Calculated properties

SrPtAs (strontium platinum arsenide) in P63/mmc, -1.2% [1-100] uniaxial strain | PBE | electronic DOS in a window of about ±0.2 eV centered on the Fermi energy 0.631 states/eV per atom | ΔE vs. the undeformed cell 1.113 meV/atom | σ (uniaxial, tension positive) -1.223 GPa
PtNi3Al4 intermetallic in R3 | PW91 | electronic DOS in a window of about ±0.2 eV centered on the Fermi energy 0.270 states/eV per atom
AgAl intermetallic in Pm, (001)-plane biaxial strain: +3% | r²SCAN | electronic DOS in a window of about ±0.2 eV centered on the Fermi energy 0.277 states/eV per atom | average in-plane stress (σ_xx + σ_yy)/2 (tensile > 0) 4.065 GPa
MoNbCN in R3m, (0001)-plane biaxial strain: -3% | PBE | electronic DOS in a window of about ±0.2 eV centered on the Fermi energy 0.363 states/eV per atom | mean carrier speed at the Fermi energy 5.468 10⁵ m/s | ΔE vs. the undeformed cell 35.20 meV/atom | average in-plane stress (σ_xx + σ_yy)/2 (tensile > 0) -17.26 GPa
Mo2Hf2CN in Cmmm, (010)-plane biaxial strain: +1% | PBEsol | electronic DOS in a window of about ±0.2 eV centered on the Fermi energy 0.622 states/eV per atom | ΔE vs. the undeformed cell 4.020 meV/atom | average in-plane stress (σ_xx + σ_yy)/2 (tensile > 0) 4.589 GPa
Co2Pt2SiGe3 in Pm | r2SCAN+rVV10 | electronic DOS in a window of about ±0.2 eV centered on the Fermi energy 0.175 states/eV per atom
NbW2Mo3 intermetallic in Cmm2, (010)-plane biaxial strain: -3% | r²SCAN | electronic DOS in a window of about ±0.2 eV centered on the Fermi energy 0.475 states/eV per atom | ΔE vs. the undeformed cell 48.23 meV/atom | average in-plane stress (σ_xx + σ_yy)/2 (tensile > 0) -16.24 GPa
AuCu3-type In3Y | r²SCAN | electronic DOS in a window of about ±0.2 eV centered on the Fermi energy 0.447 states/eV per atom | G_H 28.39 GPa | isotropic Young's modulus in the Voigt–Reuss–Hill (VRH) scheme 73.60 GPa | elastic constant C11 97.51 GPa | elastic constant C12 41.54 GPa | elastic constant C44 28.66 GPa
BaRhAgAs2 (barium rhodium silver arsenide) in I-4m2, (001)-plane biaxial strain: +3% | SCAN | electronic DOS in a window of about ±0.2 eV centered on the Fermi energy 0.546 states/eV per atom
Ta4VC5 (tantalum vanadium carbide) in C2/m | PBE | electronic DOS in a window of about ±0.2 eV centered on the Fermi energy 0.363 states/eV per atom
LuScAuGa intermetallic in F-43m | PBE | electronic DOS in a window of about ±0.2 eV centered on the Fermi energy 0.647 states/eV per atom | mean carrier speed at the Fermi energy 3.835 10⁵ m/s
Pd3In3Sn2 intermetallic in R3m, under an applied pressure of 4 GPa | PBE | electronic DOS in a window of about ±0.2 eV centered on the Fermi energy 0.398 states/eV per atom
LiHgB2C2 in P-3m1 | PBE+D3(BJ) | electronic DOS in a window of about ±0.2 eV centered on the Fermi energy 0.234 states/eV per atom
WPCl in P-6m2 | LDA | electronic DOS in a window of about ±0.2 eV centered on the Fermi energy 0.681 states/eV per atom
Pt | WC | electronic DOS in a window of about ±0.2 eV centered on the Fermi energy 1.864 states/eV per atom | mean carrier speed at the Fermi energy 4.157 10⁵ m/s
CuBa2TeO6 in I4/mmm, +3% biaxial strain in (110), no Poisson relaxation | PBEsol (remark: doubtful) | electronic DOS in a window of about ±0.2 eV centered on the Fermi energy 0.234 states/eV per atom | spin polarization near the Fermi level -50.94 % | ΔE vs. the undeformed cell 15.73 meV/atom
BeCo2O3 (beryllium cobalt oxide) in Imm2 | PBE (remark: not the ground state) | electronic DOS in a window of about ±0.2 eV centered on the Fermi energy 0.782 states/eV per atom | spin polarization near the Fermi level -90.79 % | maximum atom-resolved spin moment 2.513 μ_B
WMoO5 in Amm2 | r²SCAN | electronic DOS in a window of about ±0.2 eV centered on the Fermi energy 0.287 states/eV per atom
WReS4, sheet, +1% uniaxial strain along a shortest lattice vector | LDA | electronic DOS in a window of about ±0.2 eV centered on the Fermi energy 0.497 states/eV per atom | ΔE vs. the undeformed cell 0.812 meV/atom | uniaxial stress as force per unit width (positive for tension) 0.986 N/m
Au3PTe4 in I-42m | PBEsol | electronic DOS in a window of about ±0.2 eV centered on the Fermi energy 0.350 states/eV per atom
Sr3Ni2O5 in Immm, +1.2% biaxial strain in the (100) plane | vdW-DF2 | electronic DOS in a window of about ±0.2 eV centered on the Fermi energy 0.501 states/eV per atom | spin polarization near the Fermi level -61.78 % | maximum atom-resolved spin moment 0.498 μ_B | ΔE vs. the undeformed cell 3.592 meV/atom | average in-plane stress (σ_xx + σ_yy)/2 (tensile > 0) 2.568 GPa
TaNb4N5 (tantalum niobium nitride) in C2/m | PBEsol | electronic DOS in a window of about ±0.2 eV centered on the Fermi energy 0.406 states/eV per atom
CsPdIn in F-43m, at 1.5 GPa | MS2 | electronic DOS in a window of about ±0.2 eV centered on the Fermi energy 0.445 states/eV per atom | mean carrier speed at the Fermi energy 3.578 10⁵ m/s
Co5Pd3 intermetallic in C2/m, -4.5% [010] uniaxial strain | WC | electronic DOS in a window of about ±0.2 eV centered on the Fermi energy 1.019 states/eV per atom | spin polarization near the Fermi level -71.94 % | maximum atom-resolved spin moment 1.882 μ_B
WNbS2Se2 in P-6m2, +2% biaxial strain in (0001), no Poisson relaxation | LDA (VWN) | electronic DOS in a window of about ±0.2 eV centered on the Fermi energy 0.510 states/eV per atom
YScTe2 (yttrium scandium telluride) in R-3m | PBE | electronic DOS in a window of about ±0.2 eV centered on the Fermi energy 0.668 states/eV per atom | mean carrier speed at the Fermi energy 5.455 10⁵ m/s
NbTi2CN2 in P-3m1, -4.5% biaxial strain in (0001), no Poisson relaxation | r²SCAN (remark: doubtful: the k-mesh, or the interpolation on it, may be too coarse) | electronic DOS in a window of about ±0.2 eV centered on the Fermi energy 0.324 states/eV per atom
YZnSn in Imma, on the lattice of YZnPb | revPBE | electronic DOS in a window of about ±0.2 eV centered on the Fermi energy 0.721 states/eV per atom
Au3Br2I in I4/mmm | PBEsol | electronic DOS in a window of about ±0.2 eV centered on the Fermi energy 0.405 states/eV per atom
PbGe4 (lead germanide) in I-4m2 | PBE (remark: doubtful) | electronic DOS in a window of about ±0.2 eV centered on the Fermi energy 0.131 states/eV per atom
1T-NiTe2 in P-3m1, (0001)-plane biaxial strain: +1% | PBE+D3(BJ) | electronic DOS in a window of about ±0.2 eV centered on the Fermi energy 0.524 states/eV per atom | mean carrier speed at the Fermi energy 6.157 10⁵ m/s | ΔE vs. the undeformed cell 1.970 meV/atom | average in-plane stress (σ_xx + σ_yy)/2 (tensile > 0) 1.360 GPa
ZrCu2Au in Fm-3m | PBEsol | electronic DOS in a window of about ±0.2 eV centered on the Fermi energy 0.510 states/eV per atom | mean carrier speed at the Fermi energy 4.930 10⁵ m/s | G_H 50.85 GPa | isotropic Young's modulus in the Voigt–Reuss–Hill (VRH) scheme 138.5 GPa | elastic constant C11 191.9 GPa | elastic constant C12 154.7 GPa